compound  symmetry  system  functional  nearest-neighbour distance dNN of B (neighbour: S), charge +3 [angstrom]  distance of the B atom from the lattice site, charge +3 [angstrom]  nearest-neighbour distance dNN of B (neighbour: Pb), charge -3 [angstrom]  distance of the B atom from the lattice site, charge -3 [angstrom]
galena (PbS)  Fm-3m  B on S's site  HSE06 hybrid DFT  1.79  3.06  2.61  0.00